First-principles data

* NaAg3ZrS4 (space group P-43m): GAM hole eff. mass (directional harmonic avg.) 0.928 m0, GH 10.64 GPa, E_Hill 27.72 GPa, C11 45.58 GPa, C12 12.44 GPa, C44 7.84 GPa
* Cd2Zn2Se3Te (space group C2, monoclinic), As dopant on a Te site (As_Te), 1 in 4: r2SCAN a 13.29 angstrom, length of lattice vector b 5.976 angstrom, c-axis lattice parameter 5.982 angstrom, ⟨d⟩ from the doped site to its 4 NNs 2.510 angstrom, change in cell volume per atom -1.497 %
* Ga4As3Sb (space group Cm, monoclinic), Te dopant on a Sb site (Te_Sb) (site 2 of 2), 1 in 6: PET-OMAD-S (machine-learned potential) ΔE_sub -0.24 eV
* Pd4Cu3As (space group I4/mmm): HSE06 average DOS within approximately ±0.4 eV of the Fermi level 0.295 states/eV per atom
* MnPd10 (space group C2/m), (001) surface, 5.9 Å film: PBEsol average DOS within approximately ±0.2 eV of the Fermi level 1.595 states/eV per atom, DOS spin polarization near EF 12.98 %, maximum site-projected spin moment 3.759 μB
* CoPdNi14 (space group Amm2, orthorhombic), neutral vacancy on the Ni sublattice (V_Ni) (site 4 of 7), 48-atom cell, from the pure elements: PET-OMat-S (machine-learned potential) formation energy 1.34 eV
* Pd4As (space group P-421c, tetragonal), (001) slab, 11.3 Å film: PBEsol work function φ 4.82 eV
* La8As3PSe4 (space group R-3m, rhombohedral), Cl dopant on a Se site (Cl_Se) (site 1 of 2), 1 in 8: PBEsol average DOS within approximately ±0.4 eV of the Fermi level 0.448 states/eV per atom
* Rb3IrO4 (space group I4/mmm, tetragonal): PBEsol average DOS within approximately ±0.4 eV of the Fermi level 0.402 states/eV per atom, DOS spin polarization near EF 88.17 %, maximum site-projected spin moment 0.747 μB
* SnPb5S3Te2Se (space group Cm, monoclinic): M11 calculated VBM–CBM gap 5.57 eV
* FePt4 (space group I4/m, tetragonal), (100) slab, 12.2 Å film: r2SCAN surface energy per unit area 2.28 J/m2
* CaNbIr2Al (space group I-4m2, tetragonal): r²SCAN+rVV10 average DOS within approximately ±0.2 eV of the Fermi level 0.763 states/eV per atom
* Cd2Hg2STe3 (space group Cm, monoclinic): r2SCAN separation of the closest pair of atoms 2.535 angstrom
* Ba2Mg17 (space group R-3m), neutral Mg vacancy (10-fold site), 38-atom cell, Ba-rich: PBEsol formation energy 0.89 eV
* Ti2Si3C5 (space group Cm, monoclinic): TASK calculated VBM–CBM gap 1.80 eV
* HfGeO4 (space group C2/c, monoclinic), Ag dopant on a Hf site (Ag_Hf), 1 in 4: mBEEF (remark: doubtful: it includes the strain energy of another functional's geometry) ΔE_sub 13.97 eV
* Ag2SiSe3 (space group Cmc21), (100) surface, 18.0 Å film: revTPSS calculated minimum direct band gap 1.223 eV
* KLa2TaO6 (space group R3, rhombohedral), Mo dopant on a Ta site (Mo_Ta), 1 in 4: r²SCAN+D3(BJ)-ATM total magnetic moment per cell 1 μB, maximum site-projected spin moment 0.565 μB
* Y2IrCoZn (space group Imm2, orthorhombic): r2SCAN cell volume per atom 19.1 A^3/atom
* Ta2Pd9Ni (space group P4/mmm, tetragonal), neutral vacancy on the Ni sublattice (V_Ni), 48-atom cell: PBEsol average DOS within approximately ±0.4 eV of the Fermi level 0.592 states/eV per atom, DOS spin polarization near EF -21.56 %, maximum site-projected spin moment 0.817 μB
* WSi2C3 (space group Imm2, orthorhombic): r²SCAN+SOC average DOS within approximately ±0.2 eV of the Fermi level 0.355 states/eV per atom
* 4H-PbI2 (space group P63mc), Bi substituting for Pb, 25% Bi: rSCAN (remark: doubtful) total magnetic moment per cell 0.490 μB, maximum site-projected spin moment 0.258 μB
* Ti3ZnN (space group P63/mmc, hexagonal): r2SCAN average DOS within approximately ±0.4 eV of the Fermi level 0.448 states/eV per atom
* H2Ti6O13 (space group C2/m, monoclinic), neutral vacancy on the Ti sublattice (V_Ti) (site 3 of 3), 42-atom cell, from the pure elements: LDA (remark: doubtful: it includes the strain energy of another functional's geometry) formation energy 13.90 eV
* HfTa3C2 (space group P-3m1, trigonal): WC average DOS within approximately ±0.4 eV of the Fermi level 0.526 states/eV per atom
* PtAu7 (space group Fm-3m, cubic), neutral interstitial Au (Au_i), 32-atom cell, Pt-rich: r2SCAN formation energy 3.85 eV
* MgSn4Te5 (space group R-3m): SCAN+rVV10 (remark: doubtful: it includes the strain energy of another functional's geometry) ΔEf -0.34 eV atom⁻¹
* Ag8In3 (space group C2/m, monoclinic), (110) slab, 7.4 Å film: PBEsol surface energy per unit area 0.92 J/m2
* TaNbMoCr (space group F-43m, cubic), Ag dopant on a Mo site (Ag_Mo), 1 in 8: r2SCAN (remark: doubtful) ΔE_sub 1.49 eV
* MgTe (space group P42/mnm, tetragonal), (100) slab, 7.8 Å film: HSEsol IP 6.45 eV
* La5Rh2Au (space group Fmmm, orthorhombic), neutral vacancy on the Rh sublattice (V_Rh) (site 1 of 2), 32-atom cell, from the pure elements: HSE06 (remark: doubtful: it includes the strain energy of another functional's geometry) formation energy 2.52 eV
* Hf3Mn2Fe (space group P4/mmm, tetragonal), (101) slab, 11.8 Å film: r2SCAN (remark: doubtful: it includes the strain energy of another functional's geometry) surface energy per unit area 1.95 J/m2